the reaction RuO(dmpd)* → RuO* + dmpd* on Ru(10-15), dmpd: 2,4-dimethylpentadienyl; harmonic transition-state theory on optB88-vdW//rev-vdW-DF2 (remark: the same calculation in rev-vdW-DF2 missed its lab check on barriers); decadic logarithm of the forward rate coefficient in s⁻¹ at 200 °C: 9.6; decadic logarithm of the forward rate coefficient in s⁻¹ at 300 °C: 10.2; decadic logarithm of the forward rate coefficient in s⁻¹ at 400 °C: 10.6; lg(k_rev/s⁻¹) at 300 °C, site-normalised, unit coverages: 3.9